Simulation summary

* hexagonal Li2B10H10 (P6_422): HSE06 electronic dielectric constant 2.78, RI 1.67, birefringence 0.027, R (below E_g) 0.062, optical polarizability 18.6 Å³ per formula unit
* hexagonal BaAlBO3F2 (P-62c): r2SCAN electronic dielectric constant 2.67, ionic part of the relative permittivity 6.23, RI 1.63, birefringence 0.038, R (below E_g) 0.058, optical polarizability 8.27 Å³ per formula unit
* tetragonal Ga2CuAgSe4 (I-4): HSE06 electronic dielectric constant 7.42, RI 2.72, birefringence 0.002, R (below E_g) 0.214, optical polarizability 30.3 Å³ per formula unit
* Ag3PdF6 (P21/c): r²SCAN and HSE06 electronic dielectric constant 3.73, ionic part of the relative permittivity 4.17, RI 1.93, birefringence 0.100, R (below E_g) 0.101, optical polarizability 16.4 Å³ per formula unit